Simulation summary

| crystal | case | theory | d_min(O_ads-Ru_surf) [angstrom] |
|---|---|---|---|
| atomic oxygen adsorbed on the clean (0001) facet of Ru | coverage of 0.99 nm⁻² | r²SCAN+rVV10 | 1.98 |